First-principles data

Task: estimate the phonons at Γ and the response to a field (r2SCAN) result for half-Heusler ScRhTe (temperature: 600, bands: hse06, carriers: holes, doping: 19).
Answer: static permittivity, as AMSET was given it 20.3 and polar phonon's effective energy 29 meV

Q: What does DFT-r2SCAN give for lacunar spinel GaNb<sub>4</sub>S<sub>8</sub>?
A: The formation energy is -1.20 eV/atom.